{"formula": "ordered W0.8Mo0.2N", "sg": "P-6m2", "xc": "PET-OMAD-S (machine-learned potential)", "remark": "without LO-TO splitting", "highest zone-center phonon frequency [cm-1]": 503}